Computed values

Calculations on BiLa2O5 [C2] with r²SCAN yield a strongest infrared line of 344 cm-1, a strongest infrared line's intensity of 1150 km/mol, a total infrared intensity of 7224 km/mol and a highest polar longitudinal frequency of 591 cm-1.